Computed values

When a two-dimensional (2D) nanosheet of HfSeTe (space group No. 156) (4 monolayers) is calculated with LDA (remark: doubtful), the E_vac − EF is 5.1 eV. When a sheet of Bi4Sb4Se7STe4 is calculated with r²SCAN, the theoretical band gap is 1.2 eV. We ran PBE+D3(BJ) on Ta replacing W (Ta_W) (site 4 of 4) in W4S5Se3 (space group No. 156) (1 out of 12) and found that its substitution energy E_sub is -0.6 eV. When the neutral In vacancy (V_In) in Cu2GaInO4 (space group No. 164) (32-atom supercell, elemental reference states) is calculated with PET-OMat-S (machine-learned potential), the formation enthalpy is 5.5 eV. We ran MACE-MPA-0 (machine-learned potential) on Lu6TaNbO14 (space group No. 12) and found that its E_f is -3.5 eV atom⁻¹. When Li2TiO3 (space group C2/c) is calculated with MACE-MPA-0 (machine-learned potential), the E_f is -2.8 eV atom⁻¹. In experiments on Li2TiO3 (A), the formation enthalpy is -1670.7 kJ/mol (298 K). We ran r2SCAN+D3(BJ) on Lu2SO2 (space group No. 46) (remark: doubtful: it includes the strain energy of another functional's geometry) and found that its E_f is -3.3 eV atom⁻¹. When a (110)-oriented surface of YInN2 (space group No. 123) (slab thickness = 9.5 Å) is calculated with GGA-PBEsol, the E_vac − EF is 3.7 eV. When a neutral Co antisite on the Mg site (Co_Mg) in MgCoO2 (space group No. 31) (cell size N_atoms = 32) is calculated with GGA-PBE (remark: not the ground state), the net spin magnetic moment per cell is 27 μB and the maximum spin magnetic moment on a single atom is 2.366 μB. When SiGe3N4O2 (space group No. 1) is calculated with LDA, the theoretical band gap is 3.3 eV. When TiSi3O8 (space group No. 71) is calculated with vdW-DF2, the hole effective mass mh* harmonically averaged over directions is 1.499 m₀. We ran r²SCAN on a (110)-oriented surface of antifluorite lithium sulfide (space group No. 225) (slab thickness = 8.1 Å) and found that its mean nearest-neighbour distance is 2.394 angstrom and its separation of the film's two opposite outermost atomic planes is 5.910 angstrom.